First-principles data

Q: What does HSE12s give for FeB-type HfSi (+3.38% shear strain between [010] and [100])?
A: The calculated band gap is 0.0 eV.